When the (100) surface of Cu2Ce2Mg in P4/mbm, no. 127 (3.9 Å film) is calculated with rev-vdW-DF2, the WF is 3.11 eV. When a neutral Pd vacancy (V_Pd) (site 5 of 7) in ZnPd14As in Amm2, no. 38 (32-atom cell) is calculated with DFT-PBEsol, the density of states within about 0.4 eV of the Fermi energy is 1.143 states/eV per atom. We ran DFT-r2SCAN on the (101) surface of TiRu5Si4 in P4/mmm (8.6 Å film) and found that its calculated E_gap is 0.00 eV. We ran DFT-r2SCAN on Cs4Sb2O5 in Cm, no. 8 and found that its conduction-band effective mass is 1.00 m_e.